A surface Pt atom (bonded to H and 9 Pt; level with the adsorbate-free surface's top heavy atom; one of 2 alike) beside reacted SiHMe3 (split into C3H9Si (on Pt) and H (on Pt)) on clean Pt(111) (coverage = 0.94/nm2) was studied in RPBE ΔSCF on r2SCAN+rVV10 geometries (remark: its lab check passed, but had no case like this; other products may be lower), where its E<sub>B</sub>(Pt 4f7/2) (E<sub>F</sub> = 0, calibrated to one experimental line) equals 70.86 eV and its platinum 4f7/2 core-electron binding energy shift (ΔCEBE) from the same level in the substrate equals -0.20 eV.